Calculated properties

We ran DFT (r2SCAN) on single Cl atom adsorbed on the bcc Mo(111) surface in each periodic cell (A = 155 Å² per surface cell) and found that its mean Mo-Cl bond length between added atoms and substrate is 2.53 Å.

We ran r2SCAN+rVV10 on the reaction EtOH → C2H5O* + H* (by C-H scission; EtOH = ethanol) on clean Cu(111) (0.88 nm² periodic slab model) and found that its dTS(C–H) of the bond cleaved in the reaction is 1.99 Å and its minimum possible magnitude of the transition state's imaginary frequency is 319 cm⁻¹.

We ran rev-vdW-DF2 on CH3C(O)NCH2* → CH3C(O)NCH* + H* on Ru(0001) and found that its breaking C-H bond distance at the TS is 1.56 Å, its magnitude of the imaginary vibrational wavenumber at the saddle point, slab kept rigid is 820 cm⁻¹, its net adsorbate charge at the transition state from Bader analysis is -0.67 e and its ZPE correction to the forward barrier is -0.15 eV.

When TiO2 in the rutile structure with Ge occupying 1 of the Ti sites in 8 formula units ((110) epi film, biaxial strain -2%, SG C2/m, ideal rutile axes a ≤ b) is calculated with DFT-PBEsol (remark: the same calculation in r2SCAN+rVV10 missed its lab check; for one orientation of the dopants; r2SCAN+rVV10 missed a lab check of how strain shifts anatase's soft mode; undoped rutile TiO2 comes out much too soft), the polar soft-mode frequency ωSM along a is 79 cm⁻¹, the ω_soft (E ∥ b) is 79 cm⁻¹, the frequency of the soft mode polarized along c is 225 cm⁻¹, the soft-mode fraction of the ionic dielectric constant along a is 0.18, the Δε_soft/ε_ion along b is 0.18 and the Δε_soft/ε_ion along c is 0.30.

When a surface Ru atom (bonded to 6 Al and 4 Ru, and to C and Pt of the adsorbate; 0.2 Å above the adsorbate-free surface's top heavy atom) beside reacted Pt(MeCp)Me3 (split into C8H12Pt (on Al and Ru), CH3 (on Al and Ru) and H (on Ru)) on clean RuAl(110) (coverage = 1.00/nm2) is calculated with r2SCAN ΔSCF on r2SCAN+rVV10 geometries (remark: its lab check passed, but had no case like this; other products may be lower), the Ru 3d5/2 chemical shift referenced to the substrate's own Ru 3d5/2 line is 0.33 eV, the initial-state contribution to the substrate-referenced ruthenium 3d5/2 binding-energy shift is 0.42 eV and the Ru 3d5/2 XPS shift due to final-state effects, measured from the substrate's own peak is -0.09 eV.

When the aqueous cleavage of the Si-O bond of Si(OSiH3)(OH)2-OSiH3 (a cluster model of SiO2) by HF with H3PO4 (3 further explicit waters, etchant at 1 mol/L, its parts already together, associative path) is calculated with ωB97M-V/C-PCM//B3LYP-D4 (remark: this method missed its lab check; the change with temperature is unreliable), the lg(k/s⁻¹) per bond from Eyring theory at 80 °C and c(preassociated etchant) = 1 mol/L is 1.1 and the lg(k/s⁻¹) per bond from Eyring theory at 160 °C and c(preassociated etchant) = 1 mol/L is 1.2.

When a Zn atom (bonded to 3 O; 3.83 Å from the defect) at an O vacancy (charge 0; the missing O was bonded to 4 Zn; nearest metals Zn at 1.6 Å, Zn at 1.7 Å, Zn at 1.7 Å, Zn at 1.9 Å and Zn at 3.7 Å) in amorphous Ga-Zn-O with Ga:Zn = 1:5 is calculated with HSE06 on r2SCAN geometries (remark: such values missed their lab check; a learned potential made the glass), the C_Q(⁶⁷Zn) is 59.2 MHz.

We ran HSE06-D3(BJ)//r2SCAN+rVV10 on the reaction Cl* + H* → HCl(g) (recombinative desorption) at facing atoms of two dimer rows (Si-Cl and Ge-H) on Si(001)-(2×1):H surface, apart from the reacting sites (2.36 nm² simulation cell) (remark: not checked against measurements; a state with two lone dangling bonds may have a lower, spin-polarized form) and found that its reaction energy to the separated products is 2.91 eV.

When H2O2 adsorbed on the clean Co(0001) surface (molecularly adsorbed at 1.19 per nm²) is calculated with rev-vdW-DF2 (remark: at best metastable, as a reacted form is lower in r2SCAN+rVV10), the shortest interfacial O-Co bond, adsorbate O to substrate Co is 2.10 Å.

We ran CCSD(T)//PBE0-D3(BJ) on the gas-phase reaction GaF2(OH) → GaF(OH) + F (remark: not checked against measurements) and found that its bond-breaking enthalpy at 298 K is 515.9 kJ mol⁻¹.

We ran r2SCAN+rVV10 on HfCl4 adsorbed on chlorinated monoclinic HfO2(-111), with 2.3 terminal Cl and 6.9 bridging Cl per nm² (1.31 nm² cell) (remark: includes the strain of a crowded layer) and found that its d_min(Hf_molecule–Cl_surface) is 2.82 Å and its net Bader charge of the adsorbed molecule is -0.03 e.

When an O atom (neighbours Zn at 1.79 Å (which has 3 O), In at 2.09 Å (5 O), In at 2.26 Å (5 O); 3.45 Å from the defect) at an O vacancy (charge +1; the missing O was bonded to 2 In and 1 Zn; nearest metals In at 2.0 Å, In at 2.5 Å, Zn at 2.7 Å, Ga at 3.3 Å and In at 3.6 Å) in a-InGaZnO4 (low density, 4.75 g/cc) is calculated with LAK on r2SCAN geometries (remark: a learned potential made the glass; this form is never the stable one in HSE06), the s-channel spin population in the atom's projector augmented-wave sphere is 0.006 electrons and the p-orbital spin population in the atom's PAW sphere is 0.089 electrons.

When the Al(CH2CHCH2)(C2H5)2* fragmentation step giving Al(CH2CHCH2)(C2H5)* + C2H5* on a CoAl(110) slab with an Al/Co mixed termination is calculated with harmonic transition-state theory on optB88-vdW//rev-vdW-DF2 (remark: the same calculation in rev-vdW-DF2 missed its lab check on barriers; a bond is so stretched that an adsorbate may be little more than its pieces; close to its periodic image, so may depend on the cell's size; the barrier may be far too high, as the path may not begin at the reactant's lowest pose; the path may not begin at the reactant's pose), the log10 of the rate constant of the forward reaction in s⁻¹ at 200 °C is 6.5, the log10 of the rate constant of the forward reaction in s⁻¹ at 300 °C is 7.3 and the log10 of the rate constant of the forward reaction in s⁻¹ at 400 °C is 7.8.

We ran ωB97X-D3(BJ) on the gas-phase oxidative addition RhCp + Si2H6 → Rh(SiH3)2Cp and found that its Si–Si distance of the broken bond in the product is 2.91 Å, its Mayer bond order between the formerly bonded Si atoms in the product is 0.20, its Rh-Si distance (shorter new bond in the product) is 2.31 Å, its Rh-Si Mayer bond order (shorter new bond in the product) is 0.87, its Rh-Si distance (longer new bond in the product) is 2.32 Å and its Rh-Si Mayer bond order (longer new bond in the product) is 0.87.

When missing N atom near the interface of an Al2O3 film on Al0.25Ga0.75N(0001) (1.5 Å from interface 1 toward the Al0.25Ga0.75N bulk, Ga-polar Al0.25Ga0.75N(0001) in contact with Al2O3, site with 1 Al, 3 Ga nearest neighbours) is calculated with hybrid DFT (HSE06) (remark: one site in one model; the defect moves or rebonds away from this site), the net spin magnetic moment in charge state +2 is 1 μB, the shortest distance between neighboring atoms across the vacancy, Al-Ga, charge state +2 is 3.29 Å and the largest Hirshfeld atomic magnetic moment, on Ga, in charge state +2 is 0.41 μB.

We ran a collision-limit estimate on ωB97M(2)//PBE0-D3(BJ) on the gas-phase reaction ZnCl2(PMe3) → ZnCl2 + PMe3 (remark: not checked against measurements) and found that its log10 of the upper-bound first-order rate constant (s⁻¹) in the high-pressure limit at 200 °C is 5.6, its log10 of the upper-bound first-order rate constant (s⁻¹) in the high-pressure limit at 300 °C is 7.5 and its log10 of the upper-bound first-order rate constant (s⁻¹) in the high-pressure limit at 400 °C is 8.8.